LiHf2RuBi2 [P4/mmm, #123] by r2SCAN → calculated band gap 0.00 eV
KAl(CN2)2 [I-42d, #122] by r2SCAN+rVV10 → formation energy -0.63 eV/atom
LiCaMg4Cr4Si5O20(AsO4) [I-4c2] by r2SCAN+U → largest atomic moment 2.42 μB, magnetisation 0.00 T, lead of parallel spins over the best other order -1.2 meV per magnetic atom
LiZr2O2N [P-3m1, #164] by r2SCAN → bulk modulus 145 GPa
SnTaS2 [R-3m, #166] by r2SCAN+rVV10 → bulk modulus 61 GPa
Ba2RhZn [P63/mmc, #194] by r2SCAN+rVV10 → calculated band gap 0.00 eV
ZrWCo4 [F-43m, #216], (110) facet by r2SCAN → surface energy 2.74 J/m2
Ba2Ga6Sn9Sb2 [F-43m, #216] by r2SCAN+rVV10 → volume 31.6 Å³/atom
ordered Ga0.5Al0.5F3 [R-3, #148] by r2SCAN → hole self-trapping energy 1.73 eV, depth of the self-trapped hole's level 4.11 eV, hole hopping barrier 0.20 eV
Ba3Cu(PF6)8 [Amm2, #38] by HSE06+D3 → calculated band gap 3.88 eV
YNi4In [P63mc, #186] by r2SCAN → formation energy -0.34 eV/atom
Na2GeS3 [P21/c] by HSE06 → calculated least direct gap 3.68 eV, calculated band gap with spin-orbit coupling 3.68 eV